Simulation summary

Task: estimate the r2SCAN result for Sc24Al40O95S (space group P1).
Answer: formation enthalpy -3.5 eV per atom

Task: estimate the r2SCAN+rVV10 result for Ba2Ca(BO3)2 (space group C2/m).
Answer: formation enthalpy -3.2 eV per atom

Q: What does r2SCAN give for CsCl-type LaTl (space group Pm-3m)?
A: The formation enthalpy is -0.5 eV per atom.

Q: What does r2SCAN+rVV10 give for cadmium tetrabromoaluminate (CdAl2Br8) (space group Pc)?
A: The formation enthalpy is -1.2 eV per atom.

Task: estimate the r2SCAN result for NaNdO2 (space group R-3m).
Answer: formation enthalpy -2.8 eV per atom

Task: estimate the r2SCAN result for CaHg3Sn intermetallic (space group I4mm).
Answer: formation enthalpy -0.2 eV per atom

Task: estimate the r2SCAN result for TbAg8Al4 intermetallic (space group I4/mmm).
Answer: formation enthalpy -0.1 eV per atom

Task: estimate the PBEsol result for LaAu2 intermetallic (space group Imma).
Answer: formation enthalpy -0.8 eV per atom

Task: estimate the r2SCAN result for K2Sr3Br8 (space group C2/m).
Answer: formation enthalpy -2.3 eV per atom

Task: estimate the r2SCAN result for SrB4S7 (space group Pmn21).
Answer: formation enthalpy -0.8 eV per atom

Q: What does PBEsol give for Hf3Zn3N (hafnium zinc nitride) (space group Fd-3m)?
A: The formation enthalpy is -0.8 eV per atom.

Task: estimate the r2SCAN result for C40 vanadium disilicide (space group P6422).
Answer: formation enthalpy -0.5 eV per atom
As measured, it has a formation enthalpy of -125.6 kJ/mol (hexagonal).